Calculated properties

LaCo2AlO5 in Cmcm
functional: r²SCAN+U
mass density: 6.14 g/cm3
signed distance to the hull of all other phases (positive above): 156 meV/atom